With HSE06, we obtain for a Sc–Ta defect pair (Sc_Zr–Ta_Zr) in monoclinic zirconia (charge +1, spin 1/2, about C1 symmetry, nucleus: Sc with 7 O at 2.06 to 2.27 Å, part of the defect, 2.14 Å from the atom with the most spin) (remark: transition-metal guests' couplings missed their lab check) a ⁴⁵Sc hyperfine tensor eigenvalue closest to zero of -12.9 MHz, a scandium-45 principal hyperfine parameter of second-largest magnitude of -13.8 MHz, a ⁴⁵Sc A-tensor principal component of largest magnitude of -14.3 MHz and a core-polarization contribution to the ⁴⁵Sc isotropic hyperfine coupling constant of 1.63 MHz.